First-principles data

With HSE06, we obtain for GaZn₂Li₄AsS₈ in C2, No. 5 a calculated Eg of 2.5 eV.
Calculations on Na₇Y₂P₇O₂₄ in P2/c, No. 13 with HSE06 yield a calculated Eg of 6.8 eV.